Within HSE06, Ti$_{10}$SiGe (space group C2/m, No. 12) (remark: doubtful: it includes the strain energy of another functional's geometry) is found to have a mixing energy relative to Ti$_5$Si and Ti$_5$Ge in the Cmmm structure of 0.790 meV per atom.